DFT results

* the reaction Al(N(CH3)2)2* → Al(N(CH3)2)* + N(CH3)2* on Al/Cu-terminated η2-CuAl(001) (axes b < c < a): harmonic transition-state theory on rev-vdW-DF2 (remark: this method missed its lab check on barriers; the barrier may be too low, as DFT didn't follow the whole path) log10 k_fwd (s⁻¹) at 200 °C 0.7, log10 k_fwd (s⁻¹) at 300 °C 3.0, log10 k_fwd (s⁻¹) at 400 °C 4.6, base-10 logarithm of the per-site reverse rate constant in s⁻¹ at 300 °C and unit coverages 6.2
* ordered Hf₀.₅Zr₀.₅O₂ (#7), F–Sc defect pair (F_O–Sc_Hf), polar orthorhombic phase, Hf and Zr in alternate (001) planes, charge -1, spin 1/2, on the O site with 2 Hf and 1 Zr at a mean 2.11 Å, about C1 symmetry, nucleus: Zr with 7 O at 2.02 to 2.30 Å, 3.52 Å from the atom with the most spin: PBEsol on HSE06 geometries (remark: hardly checked against measurements for such a metal; the orbital term is left out, and may be large; the isotropic part lacks core polarization) ⁹¹Zr dipolar hyperfine term T (A∥ = a_iso + 2T) 0.52 MHz
* O vacancy in amorphous In–Ga–Zn–O with a cation ratio In:Ga:Zn of 1:2:1, 171-atom model no. 3: HISS (remark: a learned potential made the glass; not checked against measurements; corrected for the glass's own relaxation) percolation threshold energy for long-range hopping above the most stable site, charge state +2 1.45 eV
* Ni (nickel) (#225), unsupported (111) film with a thickness of 0.8 nm, made, 4-layer slab: PBEsol DOS at EF 1.83 states/(eV atom)
* reaction Al(EtCp)I2* → Al(EtCp)I* + I* on Al/Ir-terminated IrAl(110): r2SCAN+rVV10//rev-vdW-DF2 (remark: the same calculation in rev-vdW-DF2 missed its lab check; an adsorbate's ring lies on the surface, and has nearly left its metal; DFT didn't follow the whole path) Ea from the adsorbed reactant 0.01 eV
* gas-phase reaction Hf(MeCp)2(CH3)2 + SiF(OH)(OSiH3)2 → Hf(OSiF(OSiH3)2)(MeCp)(CH3)2 + MeCpH, second reactant: a molecular model of a silanol beside a fluoride; surface modeled: silica; MeCpH: 1-methylcyclopentadiene: PW6B95-D3(BJ)//ωB97X-D3(BJ) (remark: not checked against measurements) enthalpy change from reactants to products at 298 K -11.3 kJ mol⁻¹
* amorphous In-Ga-Zn-O (In:Ga:Zn = 2:1:3), O atom (neighbours Zn at 1.92 Å (which has 4 O), Zn at 2.01 Å (5 O), In at 2.03 Å (6 O), In at 2.54 Å (5 O)), sample 4, generated by quenching, no defect introduced, smeared by 1 eV, energy axis anchored to the peak position measured for ZnO: r2SCAN with half a core hole (remark: not checked against measurements; a learned potential made the glass) O K-edge σ_abs at peak 1 of 2 1.09 Mb, O K-edge XANES peak height (absolute cross section, 2nd of 2 peaks) 0.96 Mb
* the reaction N2H4* → 2 NH2* on Ru(0001) precovered with 11.8 F per nm², 1.02 nm² cell: harmonic transition-state theory on r2SCAN+rVV10//rev-vdW-DF2 (remark: the same calculation in rev-vdW-DF2 missed its lab check on clean surfaces' barriers) log10 k_fwd (s⁻¹) at 200 °C -3.6, log10 k_fwd (s⁻¹) at 300 °C -0.5, log10 k_fwd (s⁻¹) at 400 °C 1.6, base-10 logarithm of the per-site reverse rate constant in s⁻¹ at 300 °C and unit coverages -0.8